Simulation summary

r²SCAN+rVV10 run on monoclinic HfO2(001) after amination to coverages of 3.8 nm⁻² bridging NH2 and 3.8 nm⁻² bridging OH, reaction O-H* + Hf(NMe2)4 → O-Hf(NMe2)3* + HNMe2 (Hf(NMe2)4 = tetrakis(dimethylamido)hafnium), slab cell with a surface area of 1.06 nm² (remark: the slab has a lower form) finished: length of the new Hf-O bond in the product = 2.12 Å
r²SCAN+rVV10 run on amorphous InGaZnO4 with 6.9 OH per nm², reaction O-H* + HfCp(NMe2)3 → O-Hf(NMe2)3* + CpH (HfCp(NMe2)3 = (cyclopentadienyl)tris(dimethylamido)hafnium), 1.16 nm² cell (remark: one patch of a glass that a learned potential made; the slab has a lower form) finished: length of the new Hf-O bond in the product = 2.04 Å
r²SCAN+rVV10 run on rutile SnO2(110) with 4.7 nm⁻² terminal OH and 4.7 nm⁻² bridging OH, reaction O-H* + HfCp(NMe2)3 → O-Hf(NMe2)3* + CpH (with further changes of bonds; HfCp(NMe2)3 = (cyclopentadienyl)tris(dimethylamido)hafnium), slab cell with a surface area of 1.29 nm² (remark: other bonds change too; sensitive to the slab's thickness) finished: length of the new Hf-O bond in the product = 2.13 Å
r²SCAN+rVV10 run on Si0.5Ge0.5(100) with OH on each dimer's Si and H on its Ge, on alternate sides of the row, reaction O-H* + Hf(NMe2)4 → O-Hf(NMe2)3* + HNMe2 (Hf(NMe2)4 = tetrakis(dimethylamido)hafnium), slab cell with a surface area of 1.22 nm² (remark: one random arrangement of the alloy) finished: length of the new Hf-O bond in the product = 1.98 Å
r²SCAN+rVV10 run on O-terminated TiN(111) with 1 ML O on the sites of the next N layer and H on 1/3 of the O atoms, reaction O-H* + Hf(MeCp)2Me(OMe) → O-Hf(MeCp)2Me* + MeOH (Hf(MeCp)2Me(OMe) = methoxo(methyl)bis(methylcyclopentadienyl)hafnium), slab cell with a surface area of 1.62 nm² finished: length of the new Hf-O bond in the product = 2.43 Å
r²SCAN+rVV10 run on hydroxylated hexagonal La2O3(0001), with 10.0 OH per nm², reaction O-H* + HfCp(NMe2)3 → O-Hf(NMe2)3* + CpH (HfCp(NMe2)3 = (cyclopentadienyl)tris(dimethylamido)hafnium), 1.20 nm² cell (remark: other bonds change too; the slab has a lower form; the surface has many forms, and lower ones may exist) finished: length of the new Hf-O bond in the product = 1.91 Å